RbAuPSe2S (C2/m)
functional: r2SCAN+rVV10
mean energy of the filled selenium 4p states measured from the valence band edge: -2.74 eV
S 3p PDOS per atom integrated over occupied states: 4.7
mean energy of the filled sulfur 3p states measured from the valence band edge: -2.41 eV

La2Ru2Zn2C (C2/m)
functional: r2SCAN meta-GGA
K0: 85 GPa